Rb3K3CaBr8 (R-3m)
functional: r2SCAN+rVV10
shortest Ca–Br bond length: 2.92 Å
shortest K–Br bond length: 3.26 Å
shortest Rb–Br bond length: 3.38 Å

C$_{14}$H$_{16}$O$_2$ (P$\bar{1}$, no. 2)
functional: r2SCAN+rVV10
theoretical minimum direct band gap: 4.72 eV

C8H8ClN3S (P-1)
functional: r2SCAN + spin-orbit coupling
spin splitting ΔE$_{VB}$: 0.00 meV
linear-in-k valence-band spin-splitting parameter: 0.00 eV Å
conduction band spin-splitting energy: 0.00 meV
conduction-band spin-splitting constant α: 0.00 eV Å

RbAgCrBr6 (P312)
functional: r2SCAN+U+rVV10
theoretical E$_g$ (insulating spin channel): 3.37 eV

Ag$_2$CSc$_3$ (Cmmm, no. 65)
functional: r2SCAN
magnetisation μ$_{0M}$: 0.11 T
spin polarization P at the Fermi energy: -17 %

defect chalcopyrite CdIn$_2$Te$_4$
functional: r2SCAN+rVV10
electron density-of-states effective mass: 0.14 m0
effective density of states in the conduction band at 300 K: 1.3e+18 per cm³
energy separation to the next conduction band: 0.56 eV
hole effective mass: 0.53 m0
valence-band density-of-states effective mass: 1.2 m0
effective valence band density of states (300 K): 3.3e+19 per cm³

Bi$_2$Mg$_8$Pd (C2/m, no. 12)
functional: r2SCAN
Bi quadrupolar coupling constant C$_Q$ (absolute value): 124 MHz
maximum bismuth nuclear quadrupole resonance (NQR) frequency: 20.2 MHz

KLaNaNbO$_5$ (P4/nmm, no. 129)
functional: r2SCAN
pressure coefficient of the band gap dE_g/dP: 6.1 meV/GPa
theoretical change in band gap per unit volumetric strain: -0.47 eV
theoretical derivative of the smallest direct gap with respect to ln V: -1.16 eV
B: 77.7 GPa

MnH2CPO6 (#12)
functional: r2SCAN+U shifted to the HSE06 gap
zero-frequency electronic refractive index: 1.62
clamped-ion dielectric permittivity ε(∞): 2.61
refractive index at 589 nm: 1.63
Δn (long-wavelength limit): 0.119
refractive-index anisotropy at 589 nm: 0.129
Abbe number (ν$_d$): 59

GaHfPd$_6$ (P4/mmm, no. 123)
functional: r2SCAN
reflectance (λ = 450 nm): 64 %
reflectance (λ = 550 nm): 58 %
reflectance (λ = 633 nm): 56 %
reflectance (λ = 650 nm): 56 %

ZnMoO4 (P2/c)
functional: r2SCAN
electron density-of-states effective mass: 1.3 m0
effective density of states in the conduction band at 300 K: 3.8e+19 per cm³
energy separation to the next conduction band: 0.65 eV
hole effective mass: 2.5 m0
valence-band density-of-states effective mass: 7.0 m0
effective valence band density of states (300 K): 4.6e+20 per cm³

MgTaZn$_2$ (P4/mmm, no. 123)
functional: r2SCAN
imaginary dielectric function ε$_2$ (interband only) at 0.5 eV: 53
imaginary dielectric function ε$_2$ (interband only) at 0.75 eV: 40
imaginary dielectric function ε$_2$ (interband only) at 1 eV: 34
imaginary dielectric function ε$_2$ (interband only) at 1.25 eV: 26
imaginary dielectric function ε$_2$ (interband only) at 1.5 eV: 22
imaginary dielectric function ε$_2$ (interband only) at 2 eV: 19

C6H6Br3N (P21/m)
functional: r2SCAN+rVV10
energy above the ground-state hull: 183 meV atom⁻¹
E$_{coh}$ per atom: 4.45 eV/atom
mass per unit volume: 2.52 g/cm3

Ca$_2$Ni$_3$Sn$_2$ (Pmma, no. 51)
functional: r2SCAN
Ca 3d projected DOS at the Fermi level (states/eV per Ca atom): 0.26
Ni 3d projected DOS at the Fermi level (states/eV per Ni atom): 0.68
Sn 5s projected DOS at the Fermi level (states/eV per Sn atom): 0.017
Sn 5p projected DOS at the Fermi level (states/eV per Sn atom): 0.48

Ca$_3$InMg$_2$ (P4/mmm, no. 123)
functional: r2SCAN
ρλ along the worst axis: 19.4 ×10⁻¹⁶ Ω m²

BaGeO$_6$Ru (P312, no. 149)
functional: r2SCAN
hole effective mass in the ab plane: 4.3 m0
m$_h$* (∥ c): 8.5 m0

Ag$_3$Ba$_2$Mg$_6$ (P$\bar{6}$2m, no. 189)
functional: r2SCAN
imaginary dielectric function ε$_2$ (interband only) at 3 eV: 3.8
imaginary dielectric function ε$_2$ (interband only) at 5 eV: 2.0

Ca8ZnCo3Si8O28 (P-4)
functional: r2SCAN+U shifted to the HSE06 gap
direct absorption edge (α = 1 μm⁻¹): 5.10 eV
theoretical absorption edge offset above E$_g$: 0.66 eV
direct absorption edge (α = 10 μm⁻¹): 6.25 eV
direct absorption coefficient at 589 nm: 0.00 per μm
limiting efficiency of a 0.5-micrometre-thick solar cell based on the direct absorption spectrum: 0.0 %

Ag$_7$S$_2$Se$_2$ (Cm, no. 8)
functional: r2SCAN
Fermi-level density of states: 0.39 per eV per atom

F$_6$SrTi (R$\bar{3}$, no. 148)
functional: r2SCAN shifted to the HSE06 gap
zero-frequency electronic refractive index: 1.47
clamped-ion dielectric permittivity ε(∞): 2.15
refractive index at 589 nm: 1.48
Δn (long-wavelength limit): 0.005
refractive-index anisotropy at 589 nm: 0.005
Abbe number (ν$_d$): 54

IrZnZr$_4$ (I422, no. 97)
functional: r2SCAN
optical dielectric constant (real part, 633 nm): -5.2
imaginary part of the relative permittivity at 633 nm: 20

Li2Mg2TeO6 (C2/m)
functional: r2SCAN
effective mass of electrons along the crystallographic b axis: 0.53 m0
electron effective mass at 5° from the a axis: 0.57 m0
electron effective mass along a direction 5° from the reciprocal axis c*: 0.72 m0

Ga$_2$InSr$_4$ (R$\bar{3}$m, no. 166)
functional: r2SCAN
magnetisation μ$_{0M}$: 0.045 T
spin polarization P at the Fermi energy: -80 %

Y2PdAu (P21/m)
functional: r2SCAN
reflectance (λ = 450 nm): 43 %
reflectance (λ = 550 nm): 48 %
reflectance (λ = 633 nm): 55 %
reflectance (λ = 650 nm): 58 %